Simulation summary

* film of monoclinic TiS₃(001) on cubic CaF₂(111), lattice match 2: r2SCAN+rVV10 with HSE06 band edges valence offset (film less substrate) 3.91 eV, conduction offset (film less substrate) -4.49 eV
* film of orthorhombic Rh₂O₃(100) on tetragonal SnO(001): r2SCAN+rVV10 with HSE06 band edges valence offset (film less substrate) -0.188 eV, conduction offset (film less substrate) 2.13 eV
* P42/mnm MnF2(101) on P42/mnm SnO2(101), fit 3: r2SCAN+rVV10 with HSE06 band edges valence offset (film less substrate) 0.940 eV, conduction offset (film less substrate) 2.90 eV
* film of SiO₂(101) (P4₁2₁2) on hexagonal CdSe(101̄0), lattice match 2: r2SCAN+rVV10 with HSE06 band edges valence offset (film less substrate) -3.14 eV, conduction offset (film less substrate) 2.95 eV